Calculated properties

Calculations on the loss of CH₃* from Al(CH₃)* to leave Al* on the Ru(10-15) facet with optB88-vdW//rev-vdW-DF2 (remark: this method puts whole depositions too far uphill) yield a ΔE of reaction with adsorbates at infinite separation of -0.28 eV.
Calculations on AlH₃Cl_ads + MoOCl₃_ads → MoHOCl₃_ads + AlH₂Cl_ads over Mo(110) with rev-vdW-DF2 (remark: this method puts whole depositions too far uphill; a bond is so stretched that an adsorbate may be little more than its pieces) yield a ΔE of reaction with adsorbates at infinite separation of 0.02 eV.